Computed values

GW (G₀W₀@PBEsol) gives intermetallic Zr₂PtNiSn₂ (space group R3m) a calculated minimum direct band gap of 1.298 eV.